DFT-r2SCAN run on roquesite (copper indium sulfide), ruthenium-for-indium substitution (RuIn), 1 in every 8 substituted finished: substitutional energy = 2.2 eV